Computed values

According to TASK, N on O's site near the interface of amorphous SiO2 on amorphous InGaZnO4 (6.3 Å into the amorphous InGaZnO4 from interface 2) (remark: one site in one model; includes a wider rearrangement of the stack; the same calculation in HSE06 missed its lab check) has a trap energy ET − EV for the +2/-1 transition, with respect to the a-InGaZnO₄ valence band of 1.34 eV.
According to HISS, Sn_Ga + H near the interface of amorphous HfO₂ on amorphous InGaZnO₄ (1.2 Å into the amorphous InGaZnO4 from interface 1) (remark: one site in one model; one charge is only metastable; the glass itself may hold the carrier; includes a wider rearrangement of the stack; an unsure charge correction; the same calculation in HSE06 missed its lab check) has a trap energy ET − EV for the +2/0 transition, with respect to the a-InGaZnO₄ valence band of 3.88 eV.